Computed values

Formula; Space group; Method; Energy of formation [eV/atom]
PdNiIn2Sn4; P-3m1; DFT (PBE); -0.2
rhombohedral Pb8S6SeTe; R-3m; PET-OMAD-S (machine-learned potential); -0.5